formula  symmetry  method  E_form [eV atom⁻¹]
HgCd4Te5  I-4, No. 82  PET-OMat-S (machine-learned potential)  -0.40